Simulation summary

When zinc-blende BeTe is calculated with DFT-PBEsol, the volume is 22.1 Å^3/atom.